Simulation summary

Q: What does r2SCAN+rVV10 give for ordered Mg0.25Zn0.75Se (space group Pmn2_1)?
A: The net moment is 0.00 μB per atom.

Q: What does r2SCAN give for As1 Fe2 P1 Sr1 (space group I4mm)?
A: The net moment is 0.00 μB per atom.

Task: estimate the r2SCAN+rVV10 result for ordered In0.75Al0.25As (space group P-43m).
Answer: net moment 0.00 μB per atom

Task: estimate the r2SCAN result for N1 O1 Ti4 (space group Cmmm).
Answer: net moment 0.00 μB per atom

Task: estimate the r2SCAN result for Ag1 Te1 Tl1 (space group Pnma).
Answer: net moment 0.00 μB per atom

Task: estimate the HSE06 result for SnGeO4 (space group P21/c).
Answer: net moment 0.00 μB per atom

Q: What does r2SCAN give for CoRu7 (space group P-6m2)?
A: The net moment is 0.00 μB per atom.

Task: estimate the r2SCAN+U result for Ba3MnO5 (space group I4/mcm).
Answer: net moment 0.00 μB per atom

Q: What does r2SCAN give for C1 Fe2 Ge1 Pr1 (space group Cmcm) (remark: 4f moments left out)?
A: The net moment is 0.00 μB per atom.

Task: estimate the HSE06 result for Ca3 O32 Pd1 V12 (space group P-1) (remark: the magnetic order is undecided).
Answer: net moment 0.08 μB per atom

Q: What does r2SCAN give for As2 Dy1 Ni4 (space group P4_2/mnm) (remark: 4f moments left out)?
A: The net moment is 0.00 μB per atom.

Q: What does r2SCAN give for rutile-type cobalt(IV) oxide?
A: The net moment is 0.33 μB per atom.